First-principles data

Formula, Space group, System, Theory, Result
(110)-oriented pyrochlore Gd₂Sn₂O₇ surface, -, -, DFT (r2SCAN), ionization potential 4.93 eV
Sm₂Ge₂O₇, C2/m, -, DFT (r2SCAN), shear modulus 43 GPa; Young's modulus 116 GPa
SbTe₂, C2/m, -, rev-vdW-DF2, net moment 0.00 μB per atom
Sr₃Ga₃SbSi₂O₁₄, P321, -, DFT (r2SCAN), net moment 0.00 μB per atom
ScWN₃, C2/c, -, DFT (r2SCAN), net moment 0.00 μB per atom
NiZn₅, P6̄2m, -, DFT (r2SCAN), net moment 0.00 μB per atom
TlHgCl3, Pnma, -, HSE06+D3, volume 27.8 Å³ per atom
Sr2Pt4Si2As, I-4m2, (114) surface, RPBE, adsorption energy of H by RPBE -0.22 eV; adsorption energy of CO by RPBE -1.018 eV; adsorption energy of H less that of CO by RPBE 0.80 eV
Mg15MoSi16O48, Cm, (111) surface, DFT (r2SCAN), surface energy 1.01 J/m²
Sr2GaIrO6, C2/m, "neutral O vacancy, O-rich", DFT (r2SCAN), defect formation energy 3.32 eV
K₃Eu(PO₄)₂, P2₁/m, -, DFT (r2SCAN), energy of formation -2.70 eV per atom
(011̄2)-oriented Zn₈Ti₇NbF₄₈ surface, R3̄, -, DFT (r2SCAN), surface energy 0.33 J/m²